Simulation summary

Within DFT-HSE06, the Sc–C complex (Sc_{Zr}–C_{O}) in m-zirconia (charge 0, spin 1/2, on the O site with 3 Zr at a mean 2.09 Å, about C1 symmetry, nucleus: Sc with 6 O at 2.07 to 2.26 Å and 1 C at 2.30 Å, part of the defect, 2.3 Å from the atom with the most spin) (remark: transition-metal guests' couplings missed their lab check; this charge is never the stable one) is found to have a ⁴⁵Sc principal hyperfine coupling constant (smallest in magnitude) of -4.92 MHz, an intermediate-magnitude principal value of the ⁴⁵Sc hyperfine tensor of -8.79 MHz, a ⁴⁵Sc A-tensor principal component of largest magnitude of 17.9 MHz and a core-polarization contribution to the ⁴⁵Sc isotropic hyperfine coupling constant of -7.10 MHz.